Calculated properties

| Formula | Symmetry | System | Functional | Result |
|---|---|---|---|---|
| Ga3O4 | C2/c | - | r2SCAN meta-GGA | formation energy -1.94 eV/atom |
| orthorhombic Y2BeO4 | Pnma, #62 | - | r2SCAN meta-GGA | modulus of rigidity 64 GPa; elastic modulus (E) 163 GPa |
| orthorhombic CuCoIn2Se5 | Cmcm, #63 | - | r2SCAN+rVV10 | crystallographic density D_x 6.40 g/cm^3; E_compound − E_competing phases 166 meV per atom; cohesive energy E_c 3.47 eV/atom; DOS(E_F) 0.17 per eV per atom |
| triclinic Al2CO5 | P-1, #2 | - | HSE06+D3 | mean atomic volume 11.1 Å^3/atom |
| triclinic Ti15VO24 | P1, #1 | - | r2SCAN+U | calculated band gap E_g 0.90 eV |
| trigonal LiFeAlH6 | P31c, #159 | - | r2SCAN meta-GGA | mean reaction energy for full H2 release 0.50 eV per molecule; theoretical weight loss on complete H2 release 6.31 % |
| tetragonal IrOsO4 | I41md, #109 | - | r2SCAN meta-GGA | formation energy -1.02 eV/atom |
| triclinic Sr2Sc2B4O11 | P-1, #2 | - | r2SCAN meta-GGA | ε_∞ (r2SCAN) 3.33 |
| tetragonal Zr4AlGe | I422, #97 | ISPIN = 1 | r2SCAN meta-GGA | crystallographic density D_x 6.28 g/cm^3; cohesive energy E_c 5.64 eV/atom; DOS(E_F) 0.747 per eV per atom |
| monoclinic CuNiCoFeO4 | P21/m, #11 | - | r2SCAN+U | maximum local moment m_max 3.99 μB; μ_0M_s 0.28 T; energy advantage of parallel spin alignment over the best alternative arrangement -59 meV per magnetic atom |
| Fe23O32 | P-4m2 | - | r2SCAN+U | crystallographic density D_x 4.92 g/cm^3 |
| rhombohedral K3SbTe3Se | R3m, #160 | (41-50) surface plane | r2SCAN+rVV10 | surface energy σ 0.35 J m⁻² |
| monoclinic Zr2TiO6 | C2/c, #15 | (421) surface plane | r2SCAN meta-GGA | surface energy σ 0.91 J m⁻² |
| Mn3Ga | Pm-3m | - | LDA, by a search for non-collinear orders | total magnetization from a noncollinear calculation 0.00 μB per formula unit |
| hexagonal WNiP | P-62m, #189 | - | r2SCAN meta-GGA | mean atomic volume 12.2 Å^3/atom |
| cubic Mo3Al2C | P4132, #213 | - | r2SCAN meta-GGA | mean atomic volume 13.4 Å^3/atom |
| rhombohedral TlBiTeSe | R-3m, #166 | - | r2SCAN+rVV10 | formation energy -0.42 eV/atom |
| monoclinic Ni3Pd11Sb2 | C2/m, #12 | - | r2SCAN meta-GGA | formation energy -0.19 eV/atom |
| SrCu2O3 | Cmmm | - | PBEsol+DMFT at 600 K, paramagnetic | highest DMFT-calculated instantaneous local moment along the quantization axis 0.92 μB; largest long-lived local moment of the paramagnet along a single axis from dynamical mean-field theory 0.79 μB |
| orthorhombic germanium(II) oxide (GeO) | Pnma, #62 | - | r2SCAN+rVV10 | net spin moment 0.00 μB/atom |
| monoclinic B4CN4 | Cm, #8 | - | r2SCAN+rVV10 | net spin moment 0.00 μB/atom |
| tetragonal Ta2WNi9 | I4/mmm, #139 | - | r2SCAN meta-GGA | formation energy -0.24 eV/atom |
| orthorhombic SrMg2O3 | Pmm2, #25 | - | r2SCAN meta-GGA | mean atomic volume 12.7 Å^3/atom |
| TiIr2O7 | P2 | - | r2SCAN+rVV10 | crystallographic density D_x 8.13 g/cm^3; E_compound − E_competing phases 41 meV per atom; cohesive energy E_c 5.58 eV/atom; DOS(E_F) 0.29 per eV per atom |